DFT results

Crystal  Space group  Case  Functional  Remark  Result
tetragonal KSrAs  P4/nmm  -  DFT-PBEsol  -  formation energy -0.76 eV/atom
Pb4Hf3RuO12  P4/mmm  -  PBEsol+DMFT  -  largest lasting moment of a d shell in the paramagnet 1.385 μB; largest instantaneous moment of a d shell 1.905 μB; mass enhancement of the quasiparticles 3.155
parkerite-type Pd3Bi2Se2  -  -  DFT-PBEsol  -  density of states within about 0.4 eV of the Fermi level 0.341 states/eV per atom
orthorhombic Zr2ScCo3  Immm  constrained to the Zr2ScRh3 lattice  DFT (r2SCAN)  -  calculated band gap 0.00 eV
K3Ba6SbAs2O3  C2/m  -  MACE-MPA-0 (machine-learned potential)  -  formation energy -1.47 eV/atom
orthorhombic MnCoBi3  Cmmm  -  MACE-MPA-0 (machine-learned potential)  -  volume 24.5 Å³/atom
monoclinic BaNaNiF6  C2  -  MACE-MPA-0 (machine-learned potential)  doubtful  bulk modulus 40 GPa
C8H6Se2  P21/c  at 4 GPa  DFT (LDA)  -  volume 9.5 Å³/atom